Simulation summary

orthorhombic IrPt2 (space group Immm, orthorhombic)
functional: DFT (PBE)
calculated band gap: 0.00 eV

RbAuSe (space group Cmcm), +1.5% biaxial strain in the (001) plane
functional: DFT-LDA
energy relative to the unstrained cell: 1.788 meV/atom
mean in-plane stress, positive in tension: 0.639 GPa

rhombohedral Al2GaN7Sc4 (space group R3m, rhombohedral)
functional: DFT (PBE)
hole mass (harmonic mean over directions): 0.610 m_e

zinc-blende HfC (space group F-43m), +3% uniaxial strain along [001]
functional: HSE06@PBE
calculated smallest direct gap: 0.858 eV